Mo(110), with half a layer of O in threefold hollows (2×1), C atom (in C3H9Si; bonded to 3 H and Si; one of 3 alike) of reacted SiMe3(OMe) (split into C3H9Si (on O) and CH3O (on Mo)), coverage 0.89 per nm² / r2SCAN+rVV10 (remark: other products may be lower) / minimum C–H bond length 1.09 Å / length of the longest carbon–hydrogen bond 1.10 Å / C-Si bond distance 1.86 Å / height above the topmost non-hydrogen atom of the adsorbate-free surface 2.3 Å
bare monoclinic HfO2(-111), C atom (bonded to 3 H and N, and to Hf of the surface) of intact adsorbed HfCp(NMe2)3, coverage 0.76 per nm² / r2SCAN+rVV10 / minimum C–H bond length 1.09 Å / length of the longest carbon–hydrogen bond 1.11 Å / C-N bond distance 1.46 Å / adsorbate–surface C–Hf bond length 2.79 Å / height above the topmost non-hydrogen atom of the adsorbate-free surface 1.1 Å
α-cristobalite SiO$_{2}$(101) with 4.9 Q³ silanols/nm², C atom (in C7H15N2, which has no bond to the surface; bonded to 3 H and C; one of 2 alike) of reacted N,N'-dimethyl-2,4-pentanediimine (enamine) (turned into C7H15N2 (with H from the slab, with no bond to the surface)), coverage 0.61 per nm² / r2SCAN+rVV10 (remark: other products may be lower) / minimum C–H bond length 1.08 Å / length of the longest carbon–hydrogen bond 1.09 Å / bond distance R(C–C) 1.49 Å / height above the topmost non-hydrogen atom of the adsorbate-free surface 2.1 Å
clean NiAl(110) surface, C atom (bonded to 3 H and N; one of 4 alike) of intact adsorbed SiH2(NMe2)2, coverage 1.08 per nm² / r2SCAN+rVV10 / minimum C–H bond length 1.09 Å / length of the longest carbon–hydrogen bond 1.10 Å / C-N bond distance 1.45 Å / height above the topmost non-hydrogen atom of the adsorbate-free surface 3.6 Å
bare MgO(100), C atom (bonded to 3 H and N; one of 2 alike) of intact adsorbed HNMe2, coverage 0.71 per nm² / r2SCAN+rVV10 / minimum C–H bond length 1.09 Å / length of the longest carbon–hydrogen bond 1.10 Å / C-N bond distance 1.46 Å / height above the topmost non-hydrogen atom of the adsorbate-free surface 3.0 Å
clean TiN(100) surface, C atom (in C3H8N; bonded to 3 H and N) of the adsorbed product of the step Hf(NEtMe)4 → Hf(NEtMe)3* + NEtMe*, coverage 0.86 per nm² / r2SCAN+rVV10 (remark: the product may have lower forms) / minimum C–H bond length 1.10 Å / length of the longest carbon–hydrogen bond 1.11 Å / C-N bond distance 1.44 Å / height above the topmost non-hydrogen atom of the adsorbate-free surface 2.9 Å
bare (111)-oriented rhodium surface, C atom (bonded to 3 H and C; one of 2 alike) of intact adsorbed Ru(EtCp)2, coverage 1.01 per nm² / r2SCAN+rVV10 (remark: partly dissociated, with a bond stretched by over 18%) / minimum C–H bond length 1.09 Å / length of the longest carbon–hydrogen bond 1.10 Å / bond distance R(C–C) 1.52 Å / height above the topmost non-hydrogen atom of the adsorbate-free surface 3.3 Å
Ru(0001), with a quarter layer of O in hcp hollows (2×2), C atom (bonded to 3 H and C) of intact adsorbed Pt(MeCp)Me3, coverage 0.99 per nm² / r2SCAN+rVV10 (remark: partly dissociated, with a bond stretched by over 18%) / minimum C–H bond length 1.09 Å / length of the longest carbon–hydrogen bond 1.10 Å / bond distance R(C–C) 1.49 Å / height above the topmost non-hydrogen atom of the adsorbate-free surface 3.5 Å